{"compound": "Sc4PSe3", "space_group": "Cmmm, no. 65", "method": "DFT-PBEsol", "E_form [eV atom⁻¹]": -1.7}